Calculated properties

compound & symmetry & functional & result \\
\hline
Cu$_{3}$O$_{2}$(AsF$_{6}$) & C2/m, #12 & r²SCAN+rVV10 & formation energy -1.6 eV per atom \\
NaY(CO$_{3}$)F$_{2}$ & Pnma, #62 & r²SCAN & Pugh ratio (K/G) 2.54; speed of longitudinal sound waves 5.79 km/s; shear-wave speed c$_{s}$ 2.94 km/s; Debye-averaged speed of sound 3.30 km/s; Debye temperature (Θ$_{D}$) 422 K; minimum lattice thermal conductivity 1.2 W m-1 K-1 \\
Ni$_{4}$Pd$_{2}$O$_{9}$ & P$\bar{3}$c1, #165 & r²SCAN+U & formation energy -0.9 eV per atom \\
NiCo3(PO4)4 & Pm & r²SCAN+U shifted to the HSE06 gap & calculated optical absorption onset relative to E$_{g}$ 0.00 eV; direct absorption onset at α = 10 μm⁻¹ 2.00 eV; optical absorption coefficient for vertical transitions at a wavelength of 589 nm 19 per μm; ideal solar cell efficiency for a 0.5 μm thick absorber with direct absorption only 27.6 % \\